Simulation summary

SiH(OH)-Si bond along an edge of a ten-atom silicon cage with H caps, as on Si(100), under aqueous H<sub>2</sub>O<sub>2</sub>/F⁻ oxidation, 3 further explicit waters, etchant at 1 mol/L, its parts already together, multistep oxidation by ωB97M-V/SMD//B3LYP-D4 (remark: this method missed its lab check) -> Gibbs energy barrier at 25 °C (largest rise from the reactants or any minimum reached first) 58.9 kJ/mol, log10 of the Eyring rate per bond in s⁻¹ (25 °C, 1 mol/L of preassociated etchant) 2.5
acid-assisted Si–F hydrolysis of Si(OH)<sub>3</sub>-F in water (acid: H<sub>3</sub>O⁺), 2 further explicit waters, etchant at 1 mol/L, associative path by ωB97M-V/C-PCM//B3LYP-D4 (remark: this method missed its lab check; probably too high, as the hydronium must stay beside the bond) -> Gibbs energy barrier at 25 °C (largest rise from the reactants or any minimum reached first) 88.4 kJ/mol, log10 of the Eyring rate per bond in s⁻¹ (25 °C, 1 mol/L of etchant) -2.7
oxidation of GeH<sub>3</sub>-H at the Ge-H bond by aqueous H<sub>2</sub>O<sub>2</sub> in the presence of HF, 3 further explicit waters, etchant at 1 mol/L, its parts already together, one-step oxidation by PBE0-D3(BJ)/SMD//B3LYP-D4 (remark: this method missed its lab check; B3LYP-D4 and ωB97M-V disagree, so the saddle may be misplaced; ωB97M-V's barriers for Ge and SiGe are far above those from measured etch rates) -> Gibbs energy barrier at 25 °C (largest rise from the reactants or any minimum reached first) 122.3 kJ/mol, log10 of the Eyring rate per bond in s⁻¹ (25 °C, 1 mol/L of preassociated etchant) -8.6
reaction GeH<sub>2</sub>(GeH<sub>3</sub>)-GeH<sub>3</sub> + HF<sub>2</sub>⁻ (Ge-Ge cleavage, aqueous, Ge cluster model), 4 further explicit waters, etchant at 1 mol/L, direct path with no adduct by ωB97M-V/SMD//B3LYP-D4 (remark: this method missed its lab check; rough, as its top isn't a saddle; ωB97M-V's barriers for Ge and SiGe are far above those from measured etch rates) -> Gibbs energy barrier at 25 °C (largest rise from the reactants or any minimum reached first) 143.0 kJ/mol, log10 of the Eyring rate per bond in s⁻¹ (25 °C, 1 mol/L of etchant) -12.3, log10 of the second-order Eyring rate constant per bond in L mol⁻¹ s⁻¹ (25 °C, dilute limit) -12.3
the aqueous cleavage of the Si-O bond of Si(OSiH3)3-OH (a cluster model of SiO2) by water (helped by F⁻), 3 further explicit waters, etchant at 1 mol/L, associative path by ωB97M-V/SMD//B3LYP-D4 (remark: this method missed its lab check) -> Gibbs energy barrier at 25 °C (largest rise from the reactants or any minimum reached first) 72.4 kJ/mol, log10 of the Eyring rate per bond in s⁻¹ (25 °C, 1 mol/L of etchant) 0.1, log10 of the second-order Eyring rate constant per bond in L mol⁻¹ s⁻¹ (25 °C, dilute limit) 0.1
aqueous oxidation of the Si-H bond of SiH2(NH2)-H (a cluster model of hydrogen-rich nitride or polysilazane) by peracetic acid, 3 further explicit waters, etchant at 1 mol/L, multistep oxidation by r²SCAN-D4/SMD//B3LYP-D4 (remark: this method missed its lab check; probably overstates the barrier, as another protonated group would leave first) -> Gibbs energy barrier at 25 °C (largest rise from the reactants or any minimum reached first) 44.1 kJ/mol, log10 of the Eyring rate per bond in s⁻¹ (25 °C, 1 mol/L of etchant) 5.1
aqueous cleavage of the Ti-N bond of Ti(NH2)3-NHTi(NH2)3 (a cluster model of a nitrogen-rich nitride of Ti) by acid hydrolysis with H3O⁺, 3 further explicit waters, etchant at 1 mol/L, hydrolysis by r²SCAN-D4/SMD//B3LYP-D4 (remark: this method missed its lab check; the metal has fewer neighbors than in many solids, so may react far more easily than its film; the metal may hold too few waters; ωB97M-V's barriers on metals are below measured ones; forms with a further bridge, which can be much lower, were left out) -> Gibbs energy barrier at 25 °C (largest rise from the reactants or any minimum reached first) 37.7 kJ/mol, log10 of the Eyring rate per bond in s⁻¹ (25 °C, 1 mol/L of etchant) 6.2
aq. HO<sub>2</sub>⁻ oxidation of SiF<sub>3</sub>-SiH<sub>2</sub>OH (Si-Si bond, Si cluster model), 3 further explicit waters, etchant at 1 mol/L, an alternative to the lowest path found, multistep oxidation by LC-ωPBE-D3(BJ)/SMD//B3LYP-D4 (remark: this method missed its lab check) -> Gibbs energy barrier at 25 °C (largest rise from the reactants or any minimum reached first) 66.6 kJ/mol
cleavage of the Sn–O bond by H<sub>2</sub>O<sub>2</sub> (O–O bond retained) in water for the Sn(OH)<sub>2</sub>F-OSn(OH)<sub>3</sub> cluster model of SnO<sub>2</sub>, 3 further explicit waters, etchant at 1 mol/L, an alternative to the lowest path found, a path on which the metal first binds the new group by LC-ωPBE-D3(BJ)/SMD//B3LYP-D4 (remark: this method missed its lab check; the metal has fewer neighbors than in many solids, so may react far more easily than its film; the metal may hold too few waters; ωB97M-V's barriers on metals are below measured ones; forms with a further bridge, which can be much lower, were left out) -> Gibbs energy barrier at 25 °C (largest rise from the reactants or any minimum reached first) 62.0 kJ/mol
aqueous-phase oxidation by the HO<sub>2</sub>⁻ anion of the Ge–H bond in SiGe modeled as a Ge(GeH<sub>3</sub>)(SiH<sub>3</sub>)<sub>2</sub>–H cluster, 3 further explicit waters, etchant at 1 mol/L, one-step oxidation by ωB97M-V/SMD//B3LYP-D4 (remark: this method missed its lab check; probably too high, as this functional overestimates saddles with a long O-O bond; ωB97M-V's barriers for Ge and SiGe are far above those from measured etch rates) -> Gibbs energy barrier at 25 °C (largest rise from the reactants or any minimum reached first) 130.2 kJ/mol, log10 of the Eyring rate per bond in s⁻¹ (25 °C, 1 mol/L of etchant) -10.0, log10 of the second-order Eyring rate constant per bond in L mol⁻¹ s⁻¹ (25 °C, dilute limit) -10.0
H<sub>3</sub>PO<sub>4</sub>-assisted hydrolysis of the Si–O bond in the SiO<sub>2</sub> cluster model SiF<sub>3</sub>-OSi(OH)F<sub>2</sub> in aqueous solution, 3 further explicit waters, etchant at 1 mol/L, an alternative to the lowest path found, associative path by ωB97M-V/C-PCM//B3LYP-D4 (remark: this method missed its lab check; rough, as a constrained structure stands in for a saddle) -> Gibbs energy barrier at 25 °C (largest rise from the reactants or any minimum reached first) 60.7 kJ/mol
H<sub>3</sub>PO<sub>4</sub> attack on a WO<sub>2</sub>(OH)-OWO<sub>2</sub>OH cluster representing WO<sub>3</sub> with W–O bond rupture in aqueous medium, 3 further explicit waters, etchant at 1 mol/L, a path on which the metal first binds the new group by LC-ωPBE-D3(BJ)/SMD//B3LYP-D4 (remark: this method missed its lab check; the metal has fewer neighbors than in many solids, so may react far more easily than its film; the metal may hold too few waters; ωB97M-V's barriers on metals are below measured ones; forms with a further bridge, which can be much lower, were left out) -> Gibbs energy barrier at 25 °C (largest rise from the reactants or any minimum reached first) 50.9 kJ/mol, log10 of the Eyring rate per bond in s⁻¹ (25 °C, 1 mol/L of etchant) 3.9